Compound	Space group	System	Functional	Calculated band gap [eV]
Hf₃Mn₂Ag	P4/mmm	at 5 GPa	OFR2	0.00